Calculated properties

DD-PBE0 run on substitutional N at the O site in a-InGaZnO with In:Ga:Zn = 2:1:3, O site, first shell in the undefected cell: 2 Zn at 1.94, 1.97 Å + 2 In at 2.12, 2.27 Å (remark: a learned potential made the glass; not checked against measurements, and a related check on crystals missed; one site in one model) finished: V_O filling energy per ½N2 (charge 0 vacant, -1 occupied, εF at the CBM, negative if energy is released) = 0.45 eV, V_O filling energy per ½N2 (charge +2 vacant, -1 occupied, εF at the CBM, negative if energy is released) = 0.09 eV
DFT (r2SCAN) run on amorphous In-Ga-Zn-O (In:Ga:Zn = 2:3:1), O atom (bonded to 1 In, 1 Ga and 1 Zn; to 1 In, 2 Ga and 1 Zn without the defect; 3.85 Å from the defect) at interstitial H (charge -1; as a hydroxyl; nearest metals Ga at 2.5 Å, Ga at 2.6 Å, Ga at 2.6 Å, In at 2.9 Å and In at 2.9 Å) (remark: not checked against measurements; a learned potential made the glass; it may ionize in a larger cell; metals trap two of the electrons, and in HSE06 such forms are almost never as stable as charge +1; without the cell's charged background, about 0.2 eV higher per unit of positive charge; with the core hole its sign may differ) finished: initial-state ΔBE(O 1s) vs. the O mean in the defect-free film = 0.07 eV, initial-state chemical shift of the O 1s XPS binding energy from the same atom's defect-free value = -0.33 eV
DFT (r2SCAN) run on self-trapped holes (a peroxide at charge +2) in amorphous In-Ga-Zn oxide (In:Ga:Zn = 3:1:2), on atoms within a few Å of an O site at the top of the valence band, originally bonded to Zn at 1.86 Å, Zn at 1.92 Å, Zn at 1.96 Å (remark: a learned potential made the glass; not checked against measurements, and a related check on crystals missed; one site in one model) finished: charge-state transition level (2+/0) under the CBM = 1.16 eV, charge-state transition level (2+/0) referenced to the VBM = 0.01 eV
ωB97M-V//ωB97X-D3(BJ) run on homogeneous gas reaction WOF4 + SiH4 → WH(SiH3O)F4 (addition route) finished: quantum tunnelling correction factor at 100 °C from the Eckart model for the highest transition state = 1.1, quantum tunnelling correction factor at 200 °C from the Eckart model for the highest transition state = 1.1, quantum tunnelling correction factor at 300 °C from the Eckart model for the highest transition state = 1, quantum tunnelling correction factor at 400 °C from the Eckart model for the highest transition state = 1
DFT-PBEsol run on silicon (001) (clean, 2x1 reconstruction), band of the twist of SiH2 bonded to Ge and Si (mixed with the wag of SiH2 bonded to Ge and Si; one mode per cell) at the reacting site after the step Si2H6(g) → Si2H5* + H* (at the two atoms of one dimer (bare Si and bare Ge)), in-plane cell area of 2.4 nm² (remark: the product may have lower forms) finished: ω_harm = 614 cm⁻¹
ωB97M-V//ωB97X-D3(BJ) run on gas-phase EI fragmentation pathway InF(OH) + e⁻ → [InF]⁺ + OH + 2e⁻ (remark: not checked against measurements) finished: thermochemical threshold at 0 K = 11.49 eV
PBE0-D3(BJ)//ωB97X-D3(BJ) run on gaseous AsO2I, name: iododioxoarsenic (remark: not checked against measurements; probably a little low, as the bonds to iodine come out too short) finished: EA_vert = 1.72 eV, vertical detachment energy of the anion = 3.91 eV
rev-vdW-DF2 run on PtSi (platinum silicide) in Pnma, (110) facet, outer planes as cut: Si/Pt/Pt/Si at depths of 0.0/0.5/0.6/1.1 Å, axes: 5.7 × 3.6 × 6.0 Å (remark: not checked against measurements) finished: surface energy per unit area = 1.59 J m⁻²